DFT results

We ran r²SCAN+U on Al2Ti3O5 (P-1) and found that its net magnetic moment is 0.00 μB/atom.